Computed values

With r2SCAN+rVV10, we obtain for rutile-type vanadium(II) fluoride a crystal density of 4.02 g/cc, a decomposition energy (negative if stable) of -110 meV per atom and an energy of cohesion of 5.29 eV per atom. When VF2 (P42/mnm) is measured, the density is 3960 kg/m³ (tetragonal). With r2SCAN, we obtain for RuMgLaBaO6 (Pc, monoclinic) a crystal density of 6.50 g/cc, a decomposition energy (negative if stable) of 14 meV per atom and an energy of cohesion of 5.76 eV per atom. With r2SCAN+U, we obtain for V2O3F3 (P1, triclinic) a crystal density of 3.45 g/cc and a decomposition energy (negative if stable) of 17 meV per atom. Calculations on Ti6WB2 (titanium tungsten boride) (Cmmm, orthorhombic) with r2SCAN yield a crystal density of 6.43 g/cc, a decomposition energy (negative if stable) of 85 meV per atom, an energy of cohesion of 5.70 eV per atom and a total DOS at the Fermi energy of 1.06 per eV per atom. With r2SCAN, we obtain for AgSr4PSe2 (Cmmm, orthorhombic) a crystal density of 4.23 g/cc, a decomposition energy (negative if stable) of 73 meV per atom and an energy of cohesion of 3.87 eV per atom. With r2SCAN, we obtain for wurtz-stannite CdLi2GeS4 a crystal density of 3.18 g/cc, a decomposition energy (negative if stable) of -29 meV per atom and an energy of cohesion of 3.49 eV per atom. Calculations on LiCuFe4O8 (lithium copper iron oxide) (C2/m, monoclinic) with r2SCAN yield a crystal density of 4.98 g/cc, a decomposition energy (negative if stable) of 15 meV per atom, an energy of cohesion of 4.92 eV per atom and a total DOS at the Fermi energy of 0.08 per eV per atom. With r2SCAN+U, we obtain for CdCoTc2O6 (cadmium cobalt technetium oxide) (R-3, rhombohedral) a crystal density of 6.62 g/cc and a decomposition energy (negative if stable) of 29 meV per atom. With r2SCAN, we obtain for Ti2Fe2H (titanium iron hydride) (Pmma, orthorhombic) a crystal density of 6.12 g/cc, a decomposition energy (negative if stable) of 91 meV per atom, an energy of cohesion of 4.44 eV per atom and a total DOS at the Fermi energy of 0.50 per eV per atom. Calculations on the Li-Pt compound LiPt3 (P63/mmc, hexagonal) with r2SCAN yield a crystal density of 17.18 g/cc, an energy of cohesion of 5.04 eV per atom and a total DOS at the Fermi energy of 0.74 per eV per atom. With r2SCAN, we obtain for Th3NbSn4Ge (P-31m) a crystal density of 9.51 g/cc, a decomposition energy (negative if stable) of 68 meV per atom, an energy of cohesion of 5.13 eV per atom and a total DOS at the Fermi energy of 0.50 per eV per atom. With r2SCAN+U+rVV10, we obtain for Tl2CuFeCl6 (thallium copper iron chloride) (P21/c, monoclinic) a crystal density of 5.30 g/cc and a decomposition energy (negative if stable) of 20 meV per atom. Calculations on VMnB8 (C2/m) with r2SCAN yield a crystal density of 4.27 g/cc, an energy of cohesion of 6.03 eV per atom and a total DOS at the Fermi energy of 0.16 per eV per atom. With vdW-DF-cx, we obtain for Pd2Hg2Se3S (P1, triclinic) a crystal density of 8.28 g/cc. With PBE, we obtain for TiNbS2 (titanium niobium sulfide) (P-3m1, trigonal) a crystal density of 5.59 g/cc, a decomposition energy (negative if stable) of 37 meV per atom, an energy of cohesion of 5.81 eV per atom and a total DOS at the Fermi energy of 0.59 per eV per atom. Calculations on KNi3P2 (potassium nickel phosphide) (C2/m, monoclinic) with r2SCAN yield a crystal density of 4.70 g/cc, a decomposition energy (negative if stable) of 54 meV per atom, an energy of cohesion of 4.10 eV per atom and a total DOS at the Fermi energy of 0.51 per eV per atom.